[PBEsol] tetragonal ordered Zr₂.₅Ti₀.₅Pd₅ in I4mm, no. 107 (remark: doubtful: the cell and its end members may not have kept one structure): ΔE_mix vs. P4/mmm Ti₃Pd₅ and P4/mmm Zr₃Pd₅ = 4.779 meV atom⁻¹